substrate-free HfO$_2$ film 6 cation layers thick, cut parallel to the (101) plane of the tetragonal P42/nmc crystal, indexed on a 3.6 × 3.6 × 5.2 Å cell, bare, doped with 1 Y for Hf and 1 interstitial H per 45 Å² cell, dopants in the middle layers / r2SCAN on r2SCAN+rVV10 geometries (remark: not checked against measurements; the doped film is only metastable) / solution energy (taking up bixbyite Y2O3 and H2O and giving off monoclinic HfO2): 0.352 eV per Y / absolute difference in vacuum-level step between the doped and undoped films: 0.16 eV